Simulation summary

Q: What does r²SCAN-D4/SMD//B3LYP-D4 give for H<sub>2</sub>O<sub>2</sub>-mediated cleavage of the Ge–N bond in aqueous solution (O–O bond preserved, oxidised germanium nitride surface modelled as a GeF<sub>3</sub>-NHGe(OH)<sub>3</sub> cluster) (microsolvated by 3 extra waters, 1 mol/L etchant, associative route) (remark: this method missed its lab check; no saddle was found, so a constrained structure stands in for it)?
A: The Gibbs energy of the sixth transition state relative to the separated reactants (Ge-N breaks, 25 °C) is -17.5 kJ/mol.